In₂Al₃P₄Sb (No. 44)
functional: PET-OMat-S (machine-learned potential)
remark: without LO-TO splitting
top optical phonon: 423 cm⁻¹